DFT results

Task: estimate the r2SCAN result for YSc₂HfN₄ [P2/m, no. 10].
Answer: L* (CIELAB colour) 36, CIELAB a* (+ red, − green) -7, CIELAB yellow-blue coordinate b* -28 and chroma (C*ab) 29

Q: What does r2SCAN give for Ba2Rh2Zn [Immm]?
A: The L* (CIELAB colour) is 73, the CIELAB a* (+ red, − green) is 4, the CIELAB yellow-blue coordinate b* is -2 and the chroma (C*ab) is 4.

Q: What does r2SCAN give for LaNiRhSbAs [P4/nmm, no. 129]?
A: The L* (CIELAB colour) is 75, the CIELAB a* (+ red, − green) is 2, the CIELAB yellow-blue coordinate b* is 1 and the chroma (C*ab) is 2.

Task: estimate the r2SCAN result for Ti₄GeSiC₂ [P-6m2, no. 187].
Answer: L* (CIELAB colour) 75, CIELAB a* (+ red, − green) 0.00, CIELAB yellow-blue coordinate b* 1 and chroma (C*ab) 1

Q: What does r2SCAN give for Sc₃Mg₂Zn₂ [C2/m, no. 12]?
A: The L* (CIELAB colour) is 78, the CIELAB a* (+ red, − green) is 0.00, the CIELAB yellow-blue coordinate b* is 3 and the chroma (C*ab) is 3.

Q: What does r2SCAN give for YHfPd4Al2 [P-6m2]?
A: The L* (CIELAB colour) is 67, the CIELAB a* (+ red, − green) is 19, the CIELAB yellow-blue coordinate b* is -7 and the chroma (C*ab) is 20.

Task: estimate the r2SCAN result for Ca₄Mg₃ [P6/mmm, no. 191].
Answer: L* (CIELAB colour) 91, CIELAB a* (+ red, − green) 2, CIELAB yellow-blue coordinate b* 6 and chroma (C*ab) 6

Q: What does r2SCAN give for Sc2ZrRu3 [P-3m1]?
A: The L* (CIELAB colour) is 74, the CIELAB a* (+ red, − green) is -2, the CIELAB yellow-blue coordinate b* is 4 and the chroma (C*ab) is 5.

Q: What does r2SCAN+rVV10 give for Bi₂Cu₂ScO₄S₂ [I4/mmm, no. 139]?
A: The L* (CIELAB colour) is 56, the CIELAB a* (+ red, − green) is -2, the CIELAB yellow-blue coordinate b* is 4 and the chroma (C*ab) is 4.

Q: What does r2SCAN give for Er₂Mo₂C₃ [C2/m, no. 12]?
A: The L* (CIELAB colour) is 73, the CIELAB a* (+ red, − green) is -1, the CIELAB yellow-blue coordinate b* is 8 and the chroma (C*ab) is 8.

Task: estimate the r2SCAN result for Sc₄NCl₅ [C2/m, no. 12].
Answer: L* (CIELAB colour) 71, CIELAB a* (+ red, − green) -13, CIELAB yellow-blue coordinate b* 8 and chroma (C*ab) 16

Q: What does r2SCAN give for RuRh₂Au [P4/mmm, no. 123]?
A: The L* (CIELAB colour) is 90, the CIELAB a* (+ red, − green) is -1, the CIELAB yellow-blue coordinate b* is 3 and the chroma (C*ab) is 3.

Task: estimate the r2SCAN result for Ba₂PdGe₃ [Fmmm, no. 69].
Answer: L* (CIELAB colour) 67, CIELAB a* (+ red, − green) 0.00, CIELAB yellow-blue coordinate b* -4 and chroma (C*ab) 4

Task: estimate the r2SCAN result for CaRu2Ga3 [P6/mmm].
Answer: L* (CIELAB colour) 70, CIELAB a* (+ red, − green) -3, CIELAB yellow-blue coordinate b* 1 and chroma (C*ab) 3

Q: What does r2SCAN give for TiVFe₄ [F-43m, no. 216]?
A: The L* (CIELAB colour) is 83, the CIELAB a* (+ red, − green) is 2, the CIELAB yellow-blue coordinate b* is 8 and the chroma (C*ab) is 8.

Task: estimate the r2SCAN result for Ir₃PtGe₄ [Pm, no. 6].
Answer: L* (CIELAB colour) 74, CIELAB a* (+ red, − green) 1, CIELAB yellow-blue coordinate b* -1 and chroma (C*ab) 1

Task: estimate the r2SCAN result for Ti₃MnC₂As₂ [P3m1, no. 156].
Answer: L* (CIELAB colour) 74, CIELAB a* (+ red, − green) 2, CIELAB yellow-blue coordinate b* 3 and chroma (C*ab) 3

Task: estimate the r2SCAN result for Sr₃Zn₄Sn₄ [Immm, no. 71].
Answer: L* (CIELAB colour) 74, CIELAB a* (+ red, − green) 3, CIELAB yellow-blue coordinate b* -1 and chroma (C*ab) 3

Q: What does r2SCAN give for La₃Ni₇Au₂ [R-3m, no. 166]?
A: The L* (CIELAB colour) is 79, the CIELAB a* (+ red, − green) is 2, the CIELAB yellow-blue coordinate b* is 2 and the chroma (C*ab) is 3.

Q: What does r2SCAN give for Y₄Pd₃Sn [Pmm2, no. 25]?
A: The L* (CIELAB colour) is 75, the CIELAB a* (+ red, − green) is -1, the CIELAB yellow-blue coordinate b* is 5 and the chroma (C*ab) is 5.

Task: estimate the r2SCAN result for Nb₄NiBi₂ [I4/mcm, no. 140].
Answer: L* (CIELAB colour) 78, CIELAB a* (+ red, − green) 2, CIELAB yellow-blue coordinate b* 2 and chroma (C*ab) 3

Task: estimate the r2SCAN result for La₂TaRh₃Ge₄ [P-4m2, no. 115].
Answer: L* (CIELAB colour) 75, CIELAB a* (+ red, − green) 1, CIELAB yellow-blue coordinate b* 3 and chroma (C*ab) 3

Task: estimate the r2SCAN result for YMg₈Ni₄ [I4/mmm, no. 139].
Answer: L* (CIELAB colour) 80, CIELAB a* (+ red, − green) -1, CIELAB yellow-blue coordinate b* -6 and chroma (C*ab) 6

Task: estimate the r2SCAN result for Ca₁₂Ag₆In [Im-3, no. 204].
Answer: L* (CIELAB colour) 85, CIELAB a* (+ red, − green) -1, CIELAB yellow-blue coordinate b* 6 and chroma (C*ab) 6